Compound; Symmetry; System; Method; Remark; Result
Ba2YAg3Bi4; P-4m2; neutral H interstitial, 30-atom cell, from the pure elements; SevenNet-0 (machine-learned potential); doubtful: it relaxed to a cell whose proportions differ from the given one's by over 8%; defect formation energy -0.39 eV
WNi9Sn2; P4/mmm, no. 123; Cd substituting for Sn (Cd_Sn), 1 in 8; BEEF-vdW; doubtful: it includes the strain energy of another functional's geometry; substitution energy E_sub 0.55 eV
Y8Ge5Te; I-4, no. 82; neutral interstitial C atom (C_i), 28-atom cell; DFT (r2SCAN); -; maximum change in position of a host atom 0.680 Å
(010)-oriented Hg3Zn2Se2Te3 surface; Cm, no. 8; 8.7 Å film; DFT (r2SCAN); -; electron affinity (EA) 4.11 eV
(110)-oriented Cu2HgGeS2Te2 surface; Fmm2, no. 42; 8.7 Å film; SG4; doubtful: the cells may differ in a second way, such as a distortion that only some of them made, so their differences needn't come from the stated change; electron affinity (EA) 4.55 eV
ZrNb2MoB4; C2/m, no. 12; -; DFT (r2SCAN); -; cell volume per atom 12.4 A^3/atom
HfZr3STe7; P3m1, no. 156; Y substituting for Hf (Y_Hf), 1 in 4; r2SCAN+D3(BJ); -; substitution energy E_sub -0.80 eV
Al7P4Sb2As; P1, no. 1; -; DFT (PBEsol); -; bulk modulus K 73 GPa
CrPd14Te; P4/mmm, no. 123; neutral Pd vacancy (V_Pd) (site 2 of 5), 32-atom cell; DFT (PBEsol); doubtful; net spin magnetization integrated over the cell 5.655 Bohr magnetons
KAlTe2; C2/c, no. 15; -; PET-OMAD-S (machine-learned potential); -; "G_VRH 6.87 GPa; isotropic Young's modulus in the Voigt–Reuss–Hill (VRH) scheme 17.69 GPa; VRH Poisson's ratio 0.287; longitudinal sound velocity v_l (polycrystalline) 2.467 km s⁻¹; v_t (polycrystal) 1.349 km s⁻¹; Debye temperature Θ_D from the average sound velocity 136.5 K"
(11-20)-oriented LaAgPb surface; P6_3mc, no. 186; 7.3 Å film; DFT (PBEsol); -; DOS within ~0.2 eV of E_F 0.816 states/eV per atom
(10-10)-oriented Cd5ZnTe6 surface; P31m, no. 157; 20.4 Å film; DFT (PBEsol); -; electron affinity (EA) 4.03 eV
AgZnBi; C2/m; -; hybrid DFT (HSE06); -; DOS within ~0.4 eV of E_F 0.209 states/eV per atom
TiPt2; -; (010)-oriented film, about 8 Å thick, with Ag for the outermost Pt; DFT (r2SCAN); doubtful; work function φ 4.14 eV
Zn5SSe3Te; R3m, no. 160; -; MACE-MPA-0 (machine-learned potential); -; "elastic stiffness coefficient c44 20.55 GPa; VRH Poisson's ratio 0.306; longitudinal sound velocity v_l (polycrystalline) 4.155 km s⁻¹; v_t (polycrystal) 2.197 km s⁻¹; Debye temperature Θ_D from the average sound velocity 253.0 K"
Bi2FeAlO6; R-3, no. 148; -; PBE0; not the ground state; "theoretical largest energy gap near the Fermi level 3.494 eV; theoretical HOMO-LUMO gap 3.494 eV; maximum local spin moment 4.189 Bohr magnetons"
Ba2SbSnP; P2_1/m, no. 11; -; hybrid DFT (HSE06); -; "a 7.625 Å; lattice parameter b 4.578 Å; lattice parameter c 11.54 Å; calculated density 4.794 g/cc; average distance from each atom to its closest neighbor 2.858 Å; angle β between the conventional lattice vectors a and c 110.1 °"
WMo2O6; P42/mnm; (001) surface, 4.0 Å film; r2SCAN+rVV10; -; surface energy per unit area 1.84 J/m^2
(001)-oriented alpha-NaHg surface; -; 7.7 Å film; r2SCAN+D4; doubtful; work function φ 2.88 eV
CaScCu2Ge2; P-3m1, no. 164; neutral Sc vacancy (V_Sc), 24-atom cell, from the pure elements; WC; doubtful: it includes the strain energy of another functional's geometry; defect formation energy 3.27 eV
Fe2Co3Pd2; C2/m, no. 12; -; DFT (r2SCAN); -; "DOS within ~0.4 eV of E_F 0.796 states/eV per atom; spin polarization near the Fermi level -69.52 %; maximum local spin moment 2.962 Bohr magnetons"
La6In2NF; Fm-3m, no. 225; Ge substituting for In (Ge_In), 1 in 8; rev-vdW-DF2; -; DOS within ~0.4 eV of E_F 0.673 states/eV per atom
Ag3CuAl2; P4mm, no. 99; -; DFT (PBEsol); -; lowest optical phonon frequency at Γ (imaginary shown as negative) 67.40 cm-1
ordered GeS0.25Te0.75; Cm, no. 8; neutral Te vacancy (V_Te) (site 1 of 4), 32-atom cell, from the pure elements; DFT (PBEsol); -; defect formation energy 2.05 eV
Sn5Ge7; P3, no. 143; Ga substituting for Sn (Ga_Sn) (next to 1 Ge and 3 Sn), 1 in 15; hybrid DFT (HSE06); -; DOS within ~0.4 eV of E_F 0.114 states/eV per atom
NaLi2Sb; Fm-3m, no. 225; -; HISS+SOC; -; theoretical minimum direct energy gap 2.660 eV
(11-20)-oriented MgYCuP2 surface; P3m1, no. 156; 16.0 Å film; WC; -; ionization energy 3.68 eV
(010)-oriented Y2Cu2Ga surface; C2/c, no. 15; 10.8 Å film; DFT (r2SCAN); -; DOS within ~0.2 eV of E_F 0.722 states/eV per atom
Ti3Fe2Al; P4/mmm, no. 123; -; PET-OMat-S (machine-learned potential); -; cell volume per atom 14.0 A^3/atom
CaAgCuSi2; -; (100) film, about 8 Å thick, with Cd for the outermost Ag; HISS; -; theoretical E_gap 0.00 eV
(110)-oriented ordered Ta0.8Nb0.2Mo surface; P4/mmm, no. 123; 9.0 Å film; DFT (r2SCAN); -; work function φ 4.61 eV
MgIn2P2; P63/mmc; -; DFT (PBEsol); -; "elastic stiffness coefficient c33 127.0 GPa; elastic stiffness coefficient c44 25.06 GPa; VRH Poisson's ratio 0.274; longitudinal sound velocity v_l (polycrystalline) 4.751 km s⁻¹; v_t (polycrystal) 2.653 km s⁻¹; Debye temperature Θ_D from the average sound velocity 311.8 K"